crystal, case, functional, remark, charge state with the lowest formation energy at every Fermi level in the In0.5Ga0.5As gap [e]
Ga dangling bond (backed by two As and one O) with Mg in place of the Ga near the interface of Al2O3 on cation-terminated In0.5Ga0.5As(001), "in In0.5Ga0.5As, 0.3 Å from the lower cation-terminated In0.5Ga0.5As(001)/Al2O3 interface (no. 2)", DFT-HSE06, one site in one model; shallow levels aren't counted; the defect moves or rebonds away from this site, 0.00